| Formula | Symmetry | System | Functional | Remark | Result |
|---|---|---|---|---|---|
| AgBa2Sb | #225 | under biaxial strain of +1% in the (110) plane | LDA | - | energy relative to the unstrained cell 1.270 meV/atom; mean in-plane stress, positive in tension 0.664 GPa |
| tetragonal TiBaO3 | - | under biaxial strain of +1.6% in the (100) plane | PBE+U | doubtful | energy relative to the unstrained cell 5.396 meV/atom; mean in-plane stress, positive in tension 3.760 GPa |
| Al2Cu2SbPCl2 | #5 | under biaxial strain of +0.8% in the (100) plane | PET-OMat-S (machine-learned potential) | - | energy relative to the unstrained cell 0.844 meV/atom; mean in-plane stress, positive in tension 0.632 GPa |
| AlGa6InN8 | #6 | under biaxial strain of +0.5% in the (010) plane | PBEsol | - | energy relative to the unstrained cell 0.669 meV/atom; mean in-plane stress, positive in tension 1.816 GPa |
| K3Rb2Cl5 | #12 | under biaxial strain of -1% in the (001) plane | PBEsol | - | energy relative to the unstrained cell 0.998 meV/atom; mean in-plane stress, positive in tension -0.365 GPa |
| InOCl | - | isolated sheet, +1.2% in-plane biaxial strain | SevenNet-l3i5 (machine-learned potential) | - | energy relative to the unstrained cell 2.460 meV/atom; mean in-plane stress, positive in tension 1.296 N/m |
| Zn7HgSeTe7 | #6 | -2% strain applied along the [001] axis | PET-OMat-S (machine-learned potential) | - | energy relative to the unstrained cell 2.934 meV/atom; uniaxial stress, positive in tension -1.583 GPa |
| YbBaPBr | #160 | -1.2% strain applied along the [0001] axis | PBE | 4f levels left out | energy relative to the unstrained cell 0.563 meV/atom; uniaxial stress, positive in tension -0.454 GPa |
| SnCdCu2O4 | #149 | under biaxial strain of +3% in the (10-10) plane | MACE-MPA-0 (machine-learned potential) | - | energy relative to the unstrained cell 15.85 meV/atom; mean in-plane stress, positive in tension 5.671 GPa |
| AlBiSb2Te6 | #160 | under biaxial strain of +2.4% in the (0001) plane | r2SCAN+D3(BJ) | - | energy relative to the unstrained cell 8.302 meV/atom; mean in-plane stress, positive in tension 1.712 GPa |
| Zr2SrBaO6 | #160 | under biaxial strain of +2.25% in the (0001) plane | rigid-ion Morse (force field) | doubtful | energy relative to the unstrained cell 13.20 meV/atom; mean in-plane stress, positive in tension 6.300 GPa |
| SnSiO4 | #5 | +2% strain applied along the [001] axis | MACE-MPA-0 (machine-learned potential) | - | energy relative to the unstrained cell 1.023 meV/atom; uniaxial stress, positive in tension 0.893 GPa |